Calculated properties

* BuOH adsorbed on hydroxylated monoclinic ZrO2(-111), with 4.5 bridging OH per nm², not dissociated, surface concentration 0.75E14 cm-2: r2SCAN+rVV10 (remark: a bond of the surface opens) shortest bond from adsorbate O to surface Zr 2.23 Å, shortest H···O hydrogen-bond distance in O-H···O, adsorbate as donor 1.45 Å, largest Δd(O-H) on adsorption 0.098 Å